According to DD-RSH-CAM with spin-orbit coupling, Pb3TiO5 [Pmm2] has an offset of the lowest direct gap above the band gap calculated with DD-RSH-CAM of 0.62 eV.